Computed values

1. pre-reaction complex of the gas-phase ligand exchange WH3(O)F + BH3 → WH4(O) + BH2F, singlet: PBE0-D3(BJ)//ωB97X-D3(BJ) (ωB97X-V for some structures) (remark: not checked against measurements) enthalpy relative to the separated reactants at 298 K -138.3 kJ/mol
2. non-crystalline In–Ga–Zn oxide with [In]:[Ga]:[Zn] = 2:1:1, Zn atom (bonded to 4 O at 1.89 to 2.01 Å), defect-free, quenched sample 8: HSE06 on r2SCAN geometries (remark: such values missed their lab check; a learned potential made the glass) ⁶⁷Zn NQCC (C_Q) -21.5 MHz
3. gaseous Pd(OH)(hfac)⁺, doublet, cation of: (hexafluoroacetylacetonato)(hydroxo)palladium: PBE0-D3(BJ)//ωB97X-D3(BJ) Eel(quartet) − Eel(doublet) 0.79 eV
4. the aqueous cleavage of the Si-Si bond of SiH(SiH3)2-SiH3 (a cluster model of silicon) by HF, 6 further explicit waters, etchant at 1 mol/L, direct path with no adduct: r2SCAN-D4/SMD//B3LYP-D4 (remark: this method missed its lab check) ΔG of the reactant complex vs. separated reactants (25 °C) 28.8 kJ/mol, free energy of the activated complex relative to the isolated reactants, Si-F bond forming as the Si-Si bond breaks with H transfer, 25 °C 123.0 kJ/mol, ΔG of the product complex vs. separated reactants (25 °C) -18.8 kJ/mol
5. wurtzite GaN (P63mc), Ca on Ga's site next to S on N's site, charge +1, spin 1/2, about Cs symmetry, nucleus: N with 3 Ga at 1.95 to 2.02 Å and 1 Ca at 2.22 Å, with the most spin: r2SCAN on HSE06 geometries e²Qq/h (¹⁴N) 2.57 MHz, net unpaired spin inside the atomic Voronoi polyhedron 0.638 electrons
6. S segregated to the coincidence interface between Cu(111) and W(110), substituting for Cu 3.1 Å from the interface plane, one solute atom per 1.11 nm², matched at 10:8 surface cells, rotated by 5.3°, W strained by -0.3% and -2.3%: DFT-r2SCAN (remark: not checked against measurements; an idealized interface, with no sites tried inside the W) energy of the segregated solute minus that of the solute on a substitutional site in bulk Cu -0.16 eV
7. bare (10-10) surface of AlN, band of the Al-O stretch of O bonded to Al and Mo (mixed with the Mo-O stretch of O bonded to Al and Mo; one mode per cell) at the reacting site after the step MoO2Cl2 → MoO2Cl* + Cl*, 0.9 nm² cell: DFT-PBEsol (remark: not checked against measurements; the product may have lower forms; rough, from few k-points) IR intensity per cell summed over both in-plane directions 2.0 km/mol
8. monoclinic ZrO2, Ta_Zr–N_O complex, charge -1, spin 1/2, on the O site with 4 Zr at a mean 2.21 Å, about C1 symmetry, nucleus: Zr with 6 O at 2.08 to 2.29 Å and 1 N at 2.12 Å, 3.93 Å from the atom with the most spin: DFT-HSE06 net unpaired spin inside the atomic Voronoi polyhedron 0.025 electrons, s-orbital spin population in the atom's PAW sphere 0.003 electrons, d-projected spin magnetization within the atom's PAW sphere 0.020 electrons
9. clean TiN(100) slab, Co atom (bonded to 3 C and H, and to N of the surface) of intact adsorbed CoCp(CO)2, coverage 0.86 per nm²: PBEsol ΔSCF on r2SCAN+rVV10 geometries (remark: not checked against measurements; partly dissociated, with a bond stretched by over 18%; less sure for a transition metal in a compound) core-level Co 2p3/2 binding-energy shift (relative to Co bonded to 7 C in gaseous CoCp(CO)2, after adding the adsorbate-free surface's work function) -4.23 eV
10. pair of Pt(111) electrodes separated by amorphous ZrO2, O atom (bonded to 1 Pt at 2.05 Å and 2 Zr at 2.07 to 2.14 Å; 2.1 Å into the amorphous ZrO2 from the electrode's outer plane) in a stack: LAK ΔSCF on r2SCAN geometries (remark: atoms' shifts narrowly missed their lab check; one small model of the interface; the oxide's binding energies are probably too high) O 1s XPS peak position in binding energy (EF = 0, calibrated to one measured peak) 529.14 eV
11. conversion of Ta(CH3O)5* + H* to Ta(CH3O)4* + CH3OH* on the N termination of ε-TaN(10-11): RPBE//rev-vdW-DF2 (remark: the saddle is only one stage's, and another may be higher; DFT didn't follow the whole path) activation energy relative to the separately adsorbed reactants 1.73 eV
12. O interstitial near the o-Hf0.5Zr0.5O2(100)/a-SiO2 interface, 0.4 Å into the orthorhombic Hf0.5Zr0.5O2 from interface 2, bonded to 1 Hf + 1 Si + 1 Zr at charge +2, bonded to 1 Hf + 1 Si + 1 Zr at charge -2: DFT-HSE06 (remark: one site in one model; a metastable level; the defect moves or rebonds away from this site; this method missed its lab check) position of the 0/-1 level above the valence-band top of orthorhombic Hf0.5Zr0.5O2 3.37 eV, thermodynamic (0/-1) charge-state transition level below the CB minimum of orthorhombic-phase Hf0.5Zr0.5O2 2.20 eV, (0/-1) charge transition level above the VBM of amorphous SiO2 3.82 eV, thermodynamic transition level (0/-1), energy below the conduction band minimum of amorphous SiO2 3.66 eV, position of the -1/-2 level above the valence-band top of orthorhombic Hf0.5Zr0.5O2 1.47 eV, thermodynamic (-1/-2) charge-state transition level below the CB minimum of orthorhombic-phase Hf0.5Zr0.5O2 4.09 eV
13. Ga at the Cu(111)/3C-SiC(111) coincidence interface with Si-terminated SiC, one solute atom per 0.72 nm², matched at 13:9 surface cells, rotated by 13.9°, SiC strained by -1.4% and -1.4%: RPBE (remark: not checked against measurements; an idealized interface, with no sites tried inside the SiC) impurity segregation energy from substitutional solution in bulk copper, energetically most favourable site (negative if bound) -0.07 eV
14. Ta_Sn-doped Zn2SnO4 (P4122) at 12.5% site fraction, 1.5×10²¹ Ta/cm³, periodic array of neutral dopants, at the undoped r2SCAN lattice, no spin-orbit coupling: LAK on r2SCAN geometries (remark: the same calculation in HSE06 missed its lab check) free-carrier optical mass for light polarised along c (rigid-band host, equal electron concentration) 0.460 m0, free-carrier optical mass for light polarized perpendicular to c (rigid-band host, equal electron concentration) 0.470 m0
15. Ru(PF3)_ads → Ru_ads + PF3_ads step on the Al/Ru-terminated RuAl(110) surface: optB88-vdW//rev-vdW-DF2 (remark: the same calculation in rev-vdW-DF2 missed its lab check) activation energy (Ea) relative to the adsorbed reactant state 0.29 eV
16. Sn-decorated (11-22)[1-100] symmetric tilt grain boundary in hcp Ru, substituting for Ru, 1.06 solute atoms per nm²: r2SCAN + Landauer transport (remark: this method missed its lab check on pure metals' clean boundaries; may not be converged) change in specific resistance relative to the clean grain boundary 0.108 fΩ m², resistance–area product (RA) 0.500 fΩ m², ⟨R⟩, average electron reflection probability 45.7 %, Landauer conductance per unit area 0.9137 ×10¹⁵ S/m²